Simulation summary

Task: estimate the r²SCAN+rVV10 result for K2LiLuSb2 in Ibam.
Answer: heat of formation -0.8 eV atom⁻¹

Q: What does r²SCAN give for Li2PuMo2O10 in P-1?
A: The shortest Mo–O bond length is 1.75 Å, the shortest Pu–O bond length is 1.76 Å and the shortest Li–O bond length is 2.00 Å.